Simulation summary

HSE06 hybrid DFT predicts that a neutral vacant cadmium site (site 4 of 4) in monoclinic Cd2 Mg1 S2 Se1 [Cm] (cell size N_atoms = 36) has a mean outward shift of the defect site's first shell of neighbours of -0.312 Å and a largest shift of a host atom of 0.892 Å.
DFT (PBEsol) gives an iron dopant on a nickel site in tetragonal Al4 Ir1 Ni2 Rh1 [P4/mmm] (1/8 substitution) a lattice constant a of 2.938 Å, a lattice constant c of 11.59 Å, a mean distance from the doped site to its 8 nearest neighbours of 2.481 Å and a change in volume per atom of -0.221 %.
HSE06 hybrid DFT gives a tellurium dopant on a chlorine site in a sheet of As1 Ca1 Cl1 Zn1 (1/8 substitution) (remark: doubtful) a net spin moment of the cell of 0.000 μB and a largest spin moment on one atom of 0.000 μB.
PET-OMat-S (machine-learned potential) predicts that rhombohedral ordered Mo₁.₅W₁.₅Si [R32] has a volume of 15.0 Å³/atom.
SCAN+rVV10 gives a (112̄0) slab of trigonal Au1 Bi1 Pd1 Sn1 [P3m1] (4.3 Å thin film) a density of states within about 0.2 eV of the Fermi level of 0.495 states/eV per atom.
WC gives W substituting for Ge (site 1 of 2) in Ge [P43212] (1 in 48) (remark: doubtful: it includes the strain energy of another functional's geometry) a substitution energy of 3.69 eV.
r2SCAN+D3(BJ) predicts that HfPd3 [R-3m] has a calculated band gap of 0.00 eV.
r2SCAN meta-GGA predicts that a (112̄0) slab of hexagonal Hf1 Mo1 N2 [P6̄m2] (8.8 Å thin film) has a density of states within about 0.2 eV of the Fermi level of 0.450 states/eV per atom.
r2SCAN+D3(BJ) predicts that triclinic ordered Sn₀.₅Ge₀.₅SSe₀.₅Te₀.₅ [P1] has a mean distance from Sn to its 6 nearest neighbours of 2.691 Å.
vdW-DF3-opt2 predicts that a sheet of TaMoS4 [Pmma] (2 layers) has a work function of 6.22 eV.
HSE06 hybrid DFT predicts that tetragonal Ca1 Cl3 Rb1 [P4/mbm] has a calculated band gap of 6.55 eV.
r2SCAN meta-GGA predicts that a (110) slab of tetragonal Au2 Ir1 Mg3 [P4/mmm] (6.6 Å thin film) has a surface energy of 1.28 J/m2.
PET-MAD-S 1.6 (machine-learned potential) gives a lanthanum dopant on a hafnium site (next to 3 S and 3 Se) in trigonal ordered HfSSe₀.₂₅Te₀.₇₅ [P3m1] (1/12 substitution) (remark: doubtful: it includes the strain energy of another functional's geometry) a substitution energy of -0.30 eV.
r2SCAN meta-GGA gives a phosphorus dopant on a carbon site (next to 3 Nb and 3 Zr) in trigonal Al2 C2 Nb3 Zr1 [P3m1] (1/8 substitution) a substitution energy of 1.30 eV.
PBEsol+D3 predicts that tetragonal Ca2 Cu4 Ga3 Si1 [P4̄m2] (remark: doubtful: it includes the strain energy of another functional's geometry) has a formation energy of -0.32 eV/atom.
HSE06 hybrid DFT gives a neutral vacant calcium site in hexagonal Ca3 In1 N3 [P6₃/m] (28-atom supercell, referenced to the pure elements) (remark: doubtful: it includes the strain energy of another functional's geometry) a formation energy of 4.71 eV.
r2SCAN meta-GGA gives a (100) slab of orthorhombic Ga1 O1 [Immm] (9.8 Å thin film) an electron affinity of 3.63 eV.
r2SCAN meta-GGA gives W substituting for Si (4-fold site) in Pt2Si3 [P63/mmc] (1 in 18) a lattice constant a of 3.936 Å, a lattice constant c of 12.01 Å, a mean distance from the doped site to its 4 nearest neighbours of 2.510 Å and a change in volume per atom of 1.326 %.
r2SCAN+D3(BJ)-ATM predicts that a (112̄0) slab of hexagonal La2 Lu1 O6 Sc1 [P6̄m2] (5.6 Å thin film) has an electron affinity of 1.40 eV.
DFT (PBEsol) gives a (110) slab of monoclinic V₆C₅ [C2/m] (8.4 Å thin film) a surface energy of 3.26 J/m2.
rMS-RPBEl gives a mercury dopant on an aluminum site (next to 9 Al and 3 Cu) in rhombohedral Ag3 Al3 Cu2 [R3m] (1/12 substitution) a density of states within about 0.4 eV of the Fermi level of 0.277 states/eV per atom.
r2SCAN meta-GGA predicts that a neutral vacant silver site (site 1 of 3) in monoclinic Ag6 Sn1 Zn6 [C2/m] (cell size N_atoms = 26) has a density of states within about 0.4 eV of the Fermi level of 0.274 states/eV per atom.
PET-OMAD-S+D3(BJ) (machine-learned potential) predicts that N substituting for S in Pd3AgS4 [P42/m] (1 in 16) has a substitution energy of 3.01 eV.
HSE06 hybrid DFT gives a (010) slab of wolframite-type GaNbO₄ (5.6 Å thin film) a mean distance to the nearest neighbour of 1.850 Å, a distance between the film's outermost nuclei of 4.334 Å and a shortest distance between two atoms of 1.839 Å.
r2SCAN meta-GGA predicts that an antimony dopant on a germanium site in orthorhombic Ge1 Mg1 Sr1 [Pnma] (1/8 substitution) has a substitution energy of -0.46 eV.
GW (G0W0 from r2SCAN) predicts that a neutral vacant oxygen site (site 1 of 4) in triclinic As1 Cu1 O4 Pb1 [P1̄] (cell size N_atoms = 28) has a calculated widest gap near the Fermi level of 3.103 eV and a calculated gap between filled and empty levels of 3.103 eV.
DFT-LDA predicts that Ni substituting for Co (6-fold site) in Hf4Co7Ge6 [Im-3m] (1 in 14) has a density of states within about 0.4 eV of the Fermi level of 0.538 states/eV per atom.
HSE06 hybrid DFT predicts that monoclinic Ge5 Si1 [C2/m] has a shortest distance between two atoms other than H of 2.404 Å.
DFT (PBEsol) predicts that an indium dopant on a calcium site (site 1 of 2) in rhombohedral Ca2 O6 Te1 Zn1 [R3] (1/6 substitution) has a lattice constant a of 5.522 Å, a lattice constant c of 13.91 Å, a mean distance from the doped site to its 6 nearest neighbours of 2.224 Å and a change in volume per atom of 2.498 %.
MACE-MPA-0 (machine-learned potential) gives tetragonal C2 Cr2 Mo1 Nb1 [P4mm] a lowest optical phonon at the zone centre (negative if imaginary) of 138.6 cm⁻¹.
OFR2 predicts that CaSn2Se3 [C2/m] has a hole mass (harmonic mean over directions) of 0.147 m_e.
LAK predicts that monoclinic Pt3 S2 Se3 Te1 [Cm] has a density of states within about 0.4 eV of the Fermi level of 0.184 states/eV per atom.